| compound | system | theory | remark | isotropic ¹¹⁵In HFCC [MHz] | ¹¹⁵In A-tensor principal value (smallest by absolute value) [MHz] | intermediate-magnitude principal value of the ¹¹⁵In hyperfine tensor [MHz] | principal value of A(¹¹⁵In) with the largest magnitude [MHz] |
|---|---|---|---|---|---|---|---|
| amorphous InGaZnO4 | In atom (neighbours O at 2.11, 2.12, 2.17, 2.18, 2.24 and 2.51 Å; nearest metal Ga at 3.08 Å; 5.15 Å from the defect) at an O vacancy holding one H (charge 0; as H on metal; the missing O was bonded to 2 Ga and 1 Zn; nearest metals Zn at 1.8 Å, Ga at 1.9 Å, Ga at 1.9 Å, Zn at 3.2 Å and In at 3.3 Å) | LAK on r²SCAN geometries | not checked against measurements; a learned potential made the glass; it may ionize in a larger cell; the isotropic part lacks core polarization; this form is never the stable one in HSE06 | 198 | 194 | 194 | 207 |